Calculated properties

formula, symmetry, case, experiment, theory, remark, result
LaAu, Cmcm, -0.5% biaxial strain in the (001) plane, -, GGA-PBEsol, -, N(E) within ~0.2 eV of E_F 0.720 states/eV per atom; average Fermi velocity 4.381 10⁵ m/s; ΔE vs. the undeformed cell 0.292 meV/atom; average in-plane stress (tensile positive) -0.396 GPa
CaPb2Sb2, P-3m1, -, -, GGA-PBE, doubtful, N(E) within ~0.2 eV of E_F 0.257 states/eV per atom
LuNbZr2H6, Amm2, P = 1.5 GPa, -, optB88-vdW, -, N(E) within ~0.2 eV of E_F 0.527 states/eV per atom
CuBiO2, P4mm, -, -, optB88-vdW, -, N(E) within ~0.2 eV of E_F 0.198 states/eV per atom; average Fermi velocity 4.993 10⁵ m/s
AlSbP2I2, P2/m, -, -, GGA-PBEsol, -, N(E) within ~0.2 eV of E_F 0.421 states/eV per atom
TaNbC, P3m1, -, -, GGA-PBE, -, N(E) within ~0.2 eV of E_F 0.289 states/eV per atom; average Fermi velocity 3.269 10⁵ m/s
TiSnTe4, P3m1, -, -, r²SCAN, -, N(E) within ~0.2 eV of E_F 0.478 states/eV per atom
ordered NaMg0.5Hg0.5, P6_3/mmc, -, -, RPBE, -, N(E) within ~0.2 eV of E_F 0.505 states/eV per atom; isotropic shear modulus μ (Hill approximation) 5.99 GPa; Young's modulus E in the Hill approximation 16.01 GPa; elastic constant C11 26.90 GPa; elastic constant C12 18.60 GPa; elastic constant C13 8.93 GPa
SrCaRu2O6, I-42m, -, -, SCAN, -, N(E) within ~0.2 eV of E_F 0.624 states/eV per atom; spin polarization near the Fermi level -20.67 %; maximum atom-resolved spin moment 0.120 μB
NiAg, R-3m, -, -, RPBE, doubtful, N(E) within ~0.2 eV of E_F 0.967 states/eV per atom; spin polarization near the Fermi level -45.81 %
LuNbS4, I-4m2, P = 3 GPa, -, GGA-PBE, -, N(E) within ~0.2 eV of E_F 0.155 states/eV per atom
ZrTi2N3, P-3m1, +1.5% (0001) biaxial strain, -, GGA-PBEsol, -, N(E) within ~0.2 eV of E_F 0.368 states/eV per atom; ΔE vs. the undeformed cell 6.585 meV/atom; average in-plane stress (tensile positive) 7.064 GPa
InIr, Pm-3m, -, -, PW91, -, N(E) within ~0.2 eV of E_F 0.620 states/eV per atom; average Fermi velocity 3.207 10⁵ m/s
CoPt, Pm-3m, -, "CoPt (CuAuI type, P4/mmm): ordered moment 1.6 μB (for Co, atomically ordered)", GGA-PBE, -, N(E) within ~0.2 eV of E_F 1.626 states/eV per atom; average Fermi velocity 2.424 10⁵ m/s; spin polarization near the Fermi level -82.56 %; maximum atom-resolved spin moment 1.926 μB
Ag2In3, P-3m1, -, -, PBE+D3(BJ), -, N(E) within ~0.2 eV of E_F 0.389 states/eV per atom
MoVS4, P-6m2, P = 1.5 GPa, -, vdW-DF-cx, -, N(E) within ~0.2 eV of E_F 0.347 states/eV per atom; spin polarization near the Fermi level -34.64 %; maximum atom-resolved spin moment 0.714 μB
ordered Hf0.2Ti0.8N, I4/m, -3% (100) biaxial strain, -, WC, -, N(E) within ~0.2 eV of E_F 0.417 states/eV per atom
WHfS2Te2, P-6m2, -, -, DFT-LDA, -, N(E) within ~0.2 eV of E_F 0.473 states/eV per atom
ZrW2N3, Immm, on the lattice of ZrTi2N3, -, WC, -, N(E) within ~0.2 eV of E_F 0.525 states/eV per atom
TaRuRhCo, Pmmm, "under uniaxial strain of +3% in the [010] direction, other dimensions fixed", -, r²SCAN, -, N(E) within ~0.2 eV of E_F 0.850 states/eV per atom; average Fermi velocity 3.878 10⁵ m/s
TaSi4C5, P3m1, +0.75% (0001) biaxial strain, -, r²SCAN+rVV10, -, N(E) within ~0.2 eV of E_F 0.245 states/eV per atom
PtNi3Ge4, Cmmm, at 6 GPa, -, GGA-PBEsol, -, N(E) within ~0.2 eV of E_F 0.460 states/eV per atom
HfSnSe2Te2, -, sheet, -, rev-vdW-DF2, -, N(E) within ~0.2 eV of E_F 0.289 states/eV per atom
MgIrAs2, R3m, P = 4.5 GPa, -, GGA-PBE, -, N(E) within ~0.2 eV of E_F 0.509 states/eV per atom; average Fermi velocity 5.055 10⁵ m/s